Calculated properties

Crystal; Space group; Case; Theory; Remark; Result
CsCdTlCl6; P312; (11-20)-oriented surface, 13.6 Å thick film; DFT-PBEsol; -; ionization energy 7.2 eV
Ba3AsPS8; P3m1; -; DFT-HSE06; doubtful: it includes the strain energy of another functional's geometry; energy of mixing from Ba3P2S8 and Ba3As2S8 in the P-3m1 structure 1.959 meV/atom
MgPd2Ag6; C2/m; (001)-oriented surface, 18.0 Å thick film; DFT-PBEsol; -; surface energy 1.3 J/m2
L12 Ni3Ge; -; In substituting for Ge (InGe), 1 out of 8; BEEF-vdW; -; density of states within about 0.4 eV of the Fermi level 0.875 states/eV per atom
Mg6ZnGa; Amm2; neutral Zn vacancy, 32-atom cell, from the pure elements; DFT (LDA); doubtful: it includes the strain energy of another functional's geometry; formation energy 0.7 eV
NiAs-type NbS; P63/mmc; N substituting for S, 1 in 18; DFT-r2SCAN; -; density of states within about 0.4 eV of the Fermi level 0.604 states/eV per atom
ScPdSi; Pnma; (001)-oriented surface, 3.7 Å thick film; DFT-HSE06; doubtful: it includes the strain energy of another functional's geometry; surface energy 1.7 J/m2
Sc2NiAl8; P4/mmm; Lu substituting for Sc (LuSc), 1 out of 8; DFT-r2SCAN; -; substitution energy 0.2 eV
ZnAl2SeTe3; P1; Ga substituting for Al (GaAl) (site 2 of 2), 25% Ga-doped; DFT-HSE06; -; "lattice constant a 5.945 Å; lattice constant b 5.962 Å; lattice constant c 7.132 Å; mean distance from the doped site to its 4 nearest neighbours 2.590 Å; change in volume per atom -0.053 %"
Sc3O; P6_322; neutral interstitial N atom (N_{i}), 24 atoms per supercell; DFT-PBEsol; -; density of states within about 0.4 eV of the Fermi level 1.107 states/eV per atom
TiPtS3Te; Cm; -; r²SCAN+D3(BJ); -; theoretical band gap 0.2 eV
U3Pd3Sb4; I-43d; Bi substituting for Sb, 1 in 16; SOGGA; -; "net spin moment of the cell 24 μB; largest spin moment on one atom 2.027 μB"